compound	space group	system	functional	remark	d(O–Si) at the defect [Å]
α-quartz SiO2	P3221	Zr on Si's site next to interstitial O, charge -2, C1 symmetry	RPBE at r2SCAN's lattice	further local modes may be missing	1.710